First-principles data

Calculations on orthorhombic TiSiC2 (space group Pmn21) with PET-OMAD-S (machine-learned potential) yield a bulk modulus B0 of 171 GPa.
With HSE06, we obtain for monoclinic La4NiPt3Si4 (space group C2) (at 1 GPa) a DOS within ~0.4 eV of EF of 0.507 states/eV per atom.
Calculations on InGaAsP (space group P-4m2) (-0.75% uniaxial strain along [001]) with PET-OMat-S (machine-learned potential) yield a lowest zone-center optical phonon frequency (negative if imaginary) of 51.34 cm-1.
With MACE-MPA-0 (machine-learned potential), we obtain for monoclinic K2Li2PtO4 (space group C2/m) a heat of formation of -1.44 eV/atom.
Calculations on CuBiHfS4 (space group Imma) with DSH yield a calculated smallest direct gap of 1.439 eV.
With r²SCAN, we obtain for NiCuTe (space group F-43m) (at 15 GPa) (remark: without LO-TO splitting) an ω_max(Γ) of 269 cm-1.
With r²SCAN, we obtain for wurtzite BeO (space group P63mc) a lowest zone-center optical phonon frequency (negative if imaginary) of 340.1 cm-1 and an in-plane (⊥ c) lattice thermal conductivity at 300 K of 376.9 W/m-K. When BeO (P63mc) is measured, the thermal conductivity is 370 W/(m K) (bromellite, in the basal plane).
Calculations on tetragonal Pd2Ge (space group P4/nmm) with r2SCAN+SOC yield a DOS within ~0.2 eV of EF of 0.173 states/eV per atom and an energy relative to the P-62m phase of 47.55 meV atom⁻¹.